Calculated properties

We ran r2SCAN+rVV10 on a substrate-free Hf0.5Zr0.5O2 film 5 cation layers thick, cut parallel to the (201) plane of the antipolar Pbca crystal (Miller indices referred to a 10.0 × 5.2 × 5.1 Å cell, alternating Hf and Zr planes, clean surface) (remark: not checked against measurements) and found that its bulk energy difference ΔE, parent phase minus monoclinic (P21/c) phase is 21.6 meV per cation.

When a free-standing (110) slab of tetragonal (P42/nmc) ZrO2 with 6 cation layers (indices based on a 3.6 × 3.6 × 5.2 Å unit cell, F substituted for 1 O per 26 Å² on each face, 2 F per O removed) is calculated with r2SCAN on r2SCAN+rVV10 geometries (remark: not checked against measurements), the bulk energy difference ΔE, parent phase minus monoclinic (P21/c) phase is 79.8 meV per cation.

When a free-standing (001) film of 8 cation layers cut from tetragonal (P42/nmc) HfO2 (indexed on a 3.6 × 3.6 × 5.2 Å cell, in-plane lattice relaxed, with areas as cut, bare) is calculated with one-shot HSE06 on r2SCAN+rVV10 orbitals and geometries (remark: not checked against measurements), the bulk energy difference ΔE, parent phase minus monoclinic (P21/c) phase is 155.5 meV per cation.